Calculated properties

| compound | space group | theory | result |
|---|---|---|---|
| LaC2IO6 | C2/c | r²SCAN+rVV10 | G-modulus 25 GPa |
| monoclinic lutetium manganese sulfide (Lu4MnS7) | C2/m, No. 12 | r2SCAN | G-modulus 35 GPa; Young's modulus (Y) 92 GPa |